Computed values

When TaAl$_6$Sr$_6$LiO$_{18}$ in R-3 (carriers: electrons) is calculated with HSE06, the least vertical distance from the electrons' band to the next, near its edge, in HSE06 is 0.12 eV and the least vertical distance from the electrons' band to the next, near its edge, in HSE06, up to 5 eV is 0.12 eV. When InO$_3$H$_3$ in R-3 (carriers: electrons) is calculated with HSE06 (remark: or more), the least vertical distance from the electrons' band to the next, near its edge, in HSE06 is 3 eV. When BeGaNS in R3m is calculated with HSE06 (remark: or more), the least vertical distance from the electrons' band to the next, near its edge, in HSE06 is 3 eV. When In$_2$Zn$_4$As$_3$I$_5$ in Pmm2 (carriers: both) is calculated with HSE06, the least vertical distance from the electrons' band to the next, near its edge, in HSE06 is 0.78 eV, the least vertical distance from the electrons' band to the next, near its edge, in HSE06, up to 5 eV is 0.78 eV, the hole mass in HSE06, in the lightest direction is 0.10 mₑ, the density-of-states mass of the holes in HSE06 is 0.68 mₑ, the assured density-of-states mass of the holes in HSE06 is 0.68 mₑ and the complexity factor of the holes in HSE06 is 4.4. When HgBeTe2 in I-42d, tetragonal (carriers: both) is calculated with HSE06, the least vertical distance from the electrons' band to the next, near its edge, in HSE06 is 0.07 eV, the least vertical distance from the electrons' band to the next, near its edge, in HSE06, up to 5 eV is 0.07 eV, the hole mass in HSE06, in the lightest direction is 0.44 mₑ, the hole mass in HSE06, in the heaviest direction is 0.46 mₑ, the density-of-states mass of the holes in HSE06 is 0.58 mₑ and the assured density-of-states mass of the holes in HSE06 is 0.58 mₑ. When thortveitite-type In$_2$Si$_2$O$_7$ is calculated with HSE06, the least vertical distance from the electrons' band to the next, near its edge, in HSE06 is 3.52 eV. We ran HSE06 on ZrSe2S in P21/m (carriers: both) and found that its least vertical distance from the electrons' band to the next, near its edge, in HSE06 is 0.15 eV, its least vertical distance from the electrons' band to the next, near its edge, in HSE06, up to 5 eV is 0.15 eV, its hole mass in HSE06, in the lightest direction is 0.68 mₑ, its hole mass in HSE06, in the heaviest direction is 6.72 mₑ, its density-of-states mass of the holes in HSE06 is 3.90 mₑ and its assured density-of-states mass of the holes in HSE06 is 3.90 mₑ. When Cd$_3$Cs$_2$Te$_4$ in Ibam (carriers: both) is calculated with HSE06, the least vertical distance from the electrons' band to the next, near its edge, in HSE06 is 0.39 eV and the least vertical distance from the electrons' band to the next, near its edge, in HSE06, up to 5 eV is 0.39 eV.